Simulation summary

When CsYS$_2$ (space group #166) is calculated with DD-RSH-CAM, the theoretical bandgap is 3.70 eV.
We ran LDA on Li$_2$LaAlO$_4$ (space group #121) (+2.4% biaxial strain parallel to (110), zero out-of-plane strain) and found that its strain-induced change in total energy is 9.935 meV per atom and its half-trace of the in-plane stress tensor (compression negative) is 6.096 GPa.
We ran CHGNet 0.3.0+D3(BJ) (machine-learned potential) on BiSbGeO$_5$ (space group #8) and found that its average volume per atom is 14.0 Å3/atom.
When NiCoO$_2$ (space group #166) is calculated with CHGNet 0.3.0 (machine-learned potential) (remark: without LO-TO splitting), the highest optical phonon frequency at Γ is 546 cm⁻¹.
When TaTiCN (space group #160) is calculated with vdW-DF2, the resistivity–mean free path product in the basal plane is 7.056 10⁻¹⁶ Ω m² and the ρλ product along [001] is 13.46 10⁻¹⁶ Ω m².
When ordered MgCl$_{1.5}$Br$_{0.5}$ (space group #25) is calculated with GLLB-SC (remark: doubtful), the harmonic mean of the directional hole effective masses is 1.954 m₀.
We ran PBEsol on ordered NaBr$_{0.25}$Cl$_{0.75}$ (space group #38) (in the unit cell of Ag$_4$BrCl$_3$) (remark: without LO-TO splitting) and found that its highest optical phonon frequency at Γ is 286 cm⁻¹.
When Na$_2$K$_2$SSe (space group #99) is calculated with PBEsol, the average electronic part of the relative permittivity is 3.999 and the mean long-wavelength refractive index is 2.000.
As measured, Al0.5In0.5N (alloy, wurtzite, P63mc) has an optical gap of 2.56 eV (film, sputtered on sapphire, degenerate n-type 10^20-10^21 cm-3, Burstein-Moss shifted). When ordered Al$_{0.5}$In$_{0.5}$N (space group #26) is calculated with HSE06, the theoretical direct band gap is 2.515 eV.
We ran r2SCAN on Ag$_2$ZnPbTe$_4$ (space group #121) (under 4 GPa pressure) and found that its ΔV/V is -7.604 %.
When Sr$_2$ScAgO$_4$ (space group #123) is calculated with HSE06+BSE, the binding energy of the first direct exciton is 0.707 eV.
We ran LDA on V4CrMn (space group P4/mmm) and found that its electronic density of states near the Fermi level (within about 0.2 eV) is 0.799 states/eV per atom.
When ordered BaSe$_{0.5}$S$_{0.5}$ (space group #123) is calculated with AFQMC, the energy of cohesion is 4.750 eV atom⁻¹.
When Pt$_7$Au (space group #225) is calculated with EAM (force field), the lowest zone-center optical phonon frequency (negative if imaginary) is 61.46 cm⁻¹.
We ran r2SCAN on half-Heusler ZrRuTe (uniaxial [111] strain of +1.6%) (remark: without LO-TO splitting) and found that its highest optical phonon frequency at Γ is 210 cm⁻¹.
When PtTeSe (space group #10) is calculated with BEEF-vdW, the electronic density of states near the Fermi level (within about 0.4 eV) is 0.354 states/eV per atom.